tetragonal (P42/nmc) Hf0.5Zr0.5O2 with Nb on 12.5% of the cation sites and compensating vacancies on 3.12% of the cation sites, stress-free, one quasi-random Zr14Hf13Nb4O64 cell | r2SCAN+rVV10 (remark: the tetragonal cell is distorted, and is tetragonal only on average) | ⟨Z*⟩ of Nb: 6.28 e | ⟨Z*⟩ of Hf: 5.40 e | ⟨Z*⟩ of Zr: 5.40 e | ⟨Z*⟩ of O: -2.67 e
interfacial O in the Rh(111)/Ti-TiN(111) coincidence interface (Ti-terminated TiN), one solute atom per 1.00 nm², matched at 16:13 surface cells, rotated by 13.9°, TiN strained by -0.4% and -0.4% | RPBE (remark: the same calculation in r2SCAN missed its lab check; an idealized interface, with no sites tried inside the TiN; the conductor would break within itself first) | change in Griffith work of interfacial separation per solute atom (Rice-Wang, negative if embrittling), solute on the rhodium fracture surface: -0.64 eV
substrate-free ZrO2 film 6 cation layers thick, cut parallel to the (100) plane of the monoclinic P21/c crystal, with 4 H2O taken up on each face per 28 Å² cell | r2SCAN on r2SCAN+rVV10 geometries (remark: not checked against measurements; some molecules are loosely bound and turn easily; sensitive to the arrangement of H) | size of the vacuum-level shift from one face to the other: 0.09 eV
gas-phase oxidative addition MoHCp(CO)2 + NH3 → MoH2(NH2)Cp(CO)2 | ωB97X-D3(BJ) | Hirshfeld charge of Mo in the first reactant: 0.36 e | length of the reacting N–H bond in the second reactant: 1.01 Å | Mayer bond order in reactant 2 of the N–H bond involved in the reaction: 1.00 | Hirshfeld atomic charge q(N) in the second reactant: -0.33 e